Simulation summary

When Ba3SrTa2O9 [P63/m] is calculated with r²SCAN, the energy above hull is 0.0 meV/atom, the cohesive energy is 6.57 eV/atom, the density is 6.74 g/cm³ and the formation energy with spin-orbit coupling is -3.274 eV/atom.